First-principles data

Ga2GeLi in Fm-3m by PBEsol → formation enthalpy 0.0 eV atom⁻¹
AgNiAl3 in P3m1 by RPBE (remark: doubtful: it includes the strain energy of another functional's geometry) → formation enthalpy -0.3 eV atom⁻¹
MoNb in Cmme by MACE-MPA-0 (machine-learned potential) → formation enthalpy -0.1 eV atom⁻¹
Br4Li3Na in Pm-3m by PBEsol → formation enthalpy -1.7 eV atom⁻¹
Cs2GeH6 in Fm-3m by SCAN (remark: doubtful: it includes the strain energy of another functional's geometry) → formation enthalpy -0.1 eV atom⁻¹
CuO2Zn in I-42d by r2SCAN → formation enthalpy -1.1 eV atom⁻¹
TiTaN2 in P-6m2 by PBE → formation enthalpy -1.4 eV atom⁻¹
WTiC in Cmmm by PET-MAD-S 1.6 (machine-learned potential) → formation enthalpy -0.5 eV atom⁻¹
InN2Sc in R-3m by PBEsol → formation enthalpy -0.9 eV atom⁻¹
GaNbRhRu in P4mm by PET-OMat-S (machine-learned potential) → formation enthalpy -0.4 eV atom⁻¹
CNNbTi in P3m1 by PBEsol → formation enthalpy -0.8 eV atom⁻¹
HfNTi in Pmn2_1 by PET-OMat-S (machine-learned potential) → formation enthalpy -1.3 eV atom⁻¹
C2Os in Pmmn by r2SCAN+rVV10 (remark: doubtful: it includes the strain energy of another functional's geometry) → formation enthalpy 1.0 eV atom⁻¹
Pt2In3 in P-3m1 by SevenNet-0 (machine-learned potential) → formation enthalpy -0.5 eV atom⁻¹
CuZn in Pmma by LDA → formation enthalpy -0.1 eV atom⁻¹; vs experimental value: CuZn (β′, Pm-3m): formation enthalpy = -23.45 kJ/mol (298 K)
C2GaSc2 in I4/mmm by AM05 → formation enthalpy -0.4 eV atom⁻¹